First-principles data

| crystal | space group | system | functional | net magnetic moment [μB/atom] |
|---|---|---|---|---|
| Cu₂RhCo₄Ni | P4/mmm, #123 | fixed Ir₂RhCo₄Ni cell | vdW-DF-C09 | 1.02 |